Computed values

[MACE-MPA-0 (machine-learned potential)] Cs2AgCl (R3m): bulk modulus = 8 GPa